Calculated properties

Crystal, System, Theory, Remark, "Core-level Rh 3d5/2 binding energy (from the Fermi level, calibrated to one measured line) [eV]", Core-level Rh 3d5/2 binding-energy shift (relative to the substrate's own line) [eV]
pristine Rh(111), "surface Rh atom (bonded to 9 Rh, and to Mo of the adsorbate; 0.1 Å above the adsorbate-free surface's top heavy atom) beside the adsorbed product of the step MoF6 → MoF5* + F*, coverage = 1.01/nm2", PBEsol ΔSCF on r²SCAN+rVV10 geometries, "its lab check passed, but had no case like this; the product may have lower forms", 307.55, 0.34